DFT results

When a sheet of MoReSSe3 (uniaxially strained by +2.4% along a shortest lattice vector) is calculated with LDA, the E_vac − E_F is 4.45 eV.